Computed values

At the ωB97X-D3(BJ) level, gaseous Ru(OSiH2OSiH2OH)Cp(CO)2 shows a dipole moment of 6.19 D.